According to SOGGA11, chalcopyrite CuBSe2 in I-42d (under biaxial strain of -4.5% in the (001) plane) has a median of the optical transition energies of 4.353 eV, an E_strain of 30.24 meV per atom and a half-trace of the in-plane stress tensor (compression negative) of -6.716 GPa.
According to MACE-MPA-0 (machine-learned potential), SnGe5Se5Te in P2/m (at 2 GPa) has a cell volume per atom of 23.4 Å³ per atom.
At the HSE12s level, In3Cu12Fe in P4/mmm (remark: doubtful: the run may have ended in a false, metastable or unconverged electronic or spin state) shows a net magnetic moment μ of 0.19 μB per atom.
At the PBEsol level, Lu2YLa3O9 in P3m1 (under biaxial strain of -2% in the (10-10) plane) shows an E_strain of 3.789 meV per atom and a half-trace of the in-plane stress tensor (compression negative) of -2.070 GPa.